Formula & Case & Functional & Remark & Energy of mixing from VSnSe4 and VSnS4 as such sheets [meV/atom] \\
\hline
VSnSeS3 & sheet & GGA-PBE & doubtful: it includes the strain energy of another functional's geometry & -12.48 \\